DFT results

r2SCAN+rVV10//rev-vdW-DF2 predicts that Al(CH3)2 adsorbed on Al-terminated Al3Ta(110) precovered with 17.2 F per nm² (slab cell with a surface area of 1.4 nm²) (remark: the same calculation in rev-vdW-DF2 missed its lab check on clean surfaces; the surface itself rearranges; the layer rearranges into a lower form than its reference; may include a further rebuilding of the surface; the layer is metastable) has a formation energy (reference species: Al(s), CH4(g), H2(g)) of 0.04 eV.

DFT-HSE06 predicts that H_i close to the Si(111)–Si3N4 boundary (0.6 Å into amorphous Si3N4 from interface 1, bonded to 1 N at charge +1 and to 1 Si at charge -1, EF at the Si VBM, H2 molecule reference) (remark: one site in one model; its depth differs with its charge; not checked against measurements) has a ΔEf, charge state +1 of -1.84 eV.

rev-vdW-DF2 predicts that cyclo[CCCHCHCH] adsorbed on Si-terminated PtSi(011) (axes b < a < c) precovered with 12.7 Pt per nm² (1.58 nm² cell) (remark: this method missed its lab check on clean surfaces; the surface itself rearranges; the layer rearranges into a lower form than its reference; the layer is metastable) has a formation energy w.r.t. CH4(g) + H2(g) of 6.36 eV and a ΔE_ads relative to the clean surface (positive = weaker adsorption) of 0.31 eV.

r2SCAN+rVV10//rev-vdW-DF2 gives SiH3 adsorbed at 4.8 CH3 nm⁻² precoverage on the Si-terminated tetragonal WSi2(112) surface (slab cell with a surface area of 1.24 nm²) (remark: the same calculation in rev-vdW-DF2 missed its lab check on clean surfaces) a formation energy w.r.t. SiH4(g) + H2(g) of -0.17 eV.

DFT-HSE06 predicts that an O vacancy near the interface of HfO2/SiO2 on Si(001) (model 2) (1.0 Å into the amorphous SiO2 from interface 3, the second interface of SiO2 with HfO2, at a site bonded to 2 Si, Fermi level at the VBM of Si, against O2 molecules) (remark: one site in one model; not converged with the cell's size; not checked against measurements) has a ΔEf, charge state +2 of 5.97 eV.

RPBE//rev-vdW-DF2 gives atomic H adsorbed on Al/Ni-terminated NiAl(110) precovered with 6.4 NH per nm² (0.94 nm² cell) (remark: the same calculation in rev-vdW-DF2 missed its lab check on clean surfaces) a formation energy E_f with respect to gaseous H2 of -0.24 eV and a ΔE_ads relative to the clean surface (positive = weaker adsorption) of -0.07 eV.

DFT-HSE06 gives O interstitial in amorphous In-Ga-Zn-O (In:Ga:Zn = 3:2:1) (at a site where it rests at charge 0 as a peroxide ion, with O bonded to In at 2.28 Å, In at 2.43 Å, In at 2.49 Å, and O bonded to In at 2.14 Å, In at 2.20 Å, In at 2.43 Å, Fermi level at the conduction band minimum, against ½O2) (remark: a learned potential made the glass; not checked against measurements, and a related check on crystals missed; a single hole may be bound too weakly; one site in one model; a lower form of another sort isn't counted) a ΔEf (charge -1) of 0.19 eV.

rev-vdW-DF2 predicts that NH2 adsorbed on Ru(0001) precovered with 9.8 CO per nm² (1.02 nm² cell) (remark: this method missed its lab check on clean surfaces) has a formation energy w.r.t. NH3(g) + H2(g) of -0.73 eV and a ΔE_ads relative to the clean surface (positive = weaker adsorption) of 0.01 eV.